Simulation summary

We ran r²SCAN on an O atom (bonded to 1 In and 2 Zn; 2.58 Å from the defect) at an O vacancy (charge 0; the missing O was bonded to 1 In, 1 Ga and 2 Zn; nearest metals Ga at 1.7 Å, Zn at 1.7 Å, In at 2.6 Å, Zn at 2.8 Å and Ga at 3.7 Å) in InGaZnO₄ (amorphous, quench rate = 3 K/ps) (remark: such values missed their lab check; a learned potential made the glass) and found that its oxygen-17 quadrupolar coupling C_Q is 5.03 MHz and its asymmetry parameter η of the electric field gradient tensor is 0.83.